formula & space group & case & functional & remark & result \\
\hline
CaMgB$_{4}$C$_{4}$ & P4/nbm & - & r2SCAN+rVV10 & - & volume 9.8 Å3/atom \\
WSeS & Pnnm & - & vdW-DF3-opt2 & - & barrier height for layer gliding 3.49 meV Å⁻² \\
Ba$_{2}$HoInTe$_{5}$ & Cmc2$_{1}$ & - & r2SCAN+rVV10 & - & volume 36.2 Å3/atom \\
CuGa$_{3}$As$_{2}$Te$_{2}$ & P-4m2 & - & hybrid DFT (HSE06) & - & theoretical minimum direct band gap 0.93 eV; theoretical band-gap energy (incl. SOC) 0.76 eV \\
Li3Ta8Ru3Ir5Sn3Ge5 & R3m & (11-20) surface & DFT (r2SCAN) & - & γ$_{surf}$ 2.25 J/m^2 \\
K$_{3}$CaMg$_{5}$Al$_{3}$P$_{8}$ & P1 & - & DFT (r2SCAN) & - & shear modulus G 34 GPa; Young's modulus (Y) 84 GPa \\
Rb$_{5}$Ce$_{2}$GdS$_{8}$ & C2/m & - & r2SCAN+rVV10 & - & shear modulus G 21 GPa; Young's modulus (Y) 53 GPa \\
PdIn$_{14}$Ge$_{6}$S$_{28}$ & P-1 & (0 0 1) surface & DFT (r2SCAN) & - & γ$_{surf}$ 0.25 J/m^2 \\
Ba$_{3}$Ge$_{4}$Se & Pnma & - & DFT (r2SCAN) & - & shear modulus G 16 GPa; Young's modulus (Y) 41 GPa \\
Ti2W3N5 & Ama2 & - & DFT (PBEsol) & - & magnetization M 0.00 Bohr magnetons per atom \\
RbAg2Te2 & P21/m & - & hybrid DFT (HSE06) & - & theoretical energy band gap 0.00 eV \\
Mn4Se3Br2 & P-3m1 & - & r2SCAN+rVV10 & - & volume 21.9 Å3/atom \\
YBi$_{3}$O$_{6}$ & Ia-3 & - & DFT (r2SCAN) & - & ΔH$_{f}$ -1.85 eV atom⁻¹ \\
W2MnB4 & Immm & (112) surface & DFT (r2SCAN) & - & γ$_{surf}$ 2.03 J/m^2 \\
Nd$_{2}$Te$_{3}$O$_{12}$ & P-3m1 & - & hybrid DFT (HSE06) & 4f levels left out & theoretical minimum direct band gap 4.17 eV \\
Ca$_{3}$MoO$_{6}$ & P2$_{1}$/c & - & hybrid DFT (HSE06) & - & theoretical energy band gap 3.81 eV \\